Simulation summary

Calculations on the (0001) surface of RhPt3Pd3 in R-3 (9.0 Å film) with BEEF-vdW (remark: doubtful: it includes the strain energy of another functional's geometry) yield a specific surface energy of 1.46 J/m².
With PBEsol, we obtain for the (110) MgHfCuZn surface in F-43m, No. 216 (film thickness 4.5 Å) a specific surface energy of 1.40 J/m².